DFT (r2SCAN) run on monoclinic Ga2La2PbBaO8 [P2/m] finished: density ρ = 7.55 g/cc, energy above the lowest-energy combination of other phases = 114 meV atom⁻¹, atomisation energy per atom = 5.56 eV/atom
r2SCAN+rVV10 run on tetragonal As2TeO8 [P4_1] finished: formation energy = -1.1 eV/atom
r2SCAN+rVV10 run on monoclinic sodium titanium selenide Na2TiSe3(10-1) surface [C2/m] finished: ionization potential (IP) = 5.3 eV
strained cells' levels (r2SCAN, without spin-orbit coupling) run on orthorhombic silver mercury indium selenide AgHgInSe3 [C222_1], temperature: 600, bands: hse06, carriers: electrons, doping: 19 finished: deformation potential constant E_1 for electrons = 2.5 eV
DFT (r2SCAN) run on monoclinic lanthanum yttrium tungsten boride La3YW4B16 [Pm] finished: calculated bandgap = 0.3 eV
phonons at Γ and the response to a field (r2SCAN+rVV10) run on tetragonal BaSe3 (barium triselenide) [P-42_1m], temperature: 600, bands: hse06, carriers: electrons, doping: 19 finished: ε_s (AMSET input) = 13.3, effective POP energy = 16 meV
r2SCAN+rVV10 run on cubic strontium thorium arsenide SrThAs2(100) surface [Fd-3m] finished: E_surf = 0.8 J/m²
DFT (r2SCAN) run on rhombohedral Ni5Co5TiZr4Sc5As10 [R3m] finished: compression modulus = 145 GPa
DFT (r2SCAN) run on orthorhombic manganese beryllium germanide Mn3Be2Ge3 [Cmcm] finished: formation energy = 0.1 eV/atom
hybrid DFT (HSE06) run on monoclinic lanthanum bismuth hafnium oxide LaBiHf2O7 [Cc] finished: calculated minimum vertical gap between the valence and conduction bands = 4.98 eV
DFT (r2SCAN) run on tetragonal WNb2TiSr4O12 [I4/mmm] finished: net spin moment = 0.0 μB/atom
DFT (r2SCAN) run on tetragonal IrTiSbO6 [P4_2nm], temperature: 300 finished: lattice thermal conductivity κ_L in the c direction at 300 K from the phonon BTE with the r2SCAN functional = 17.32 W/mK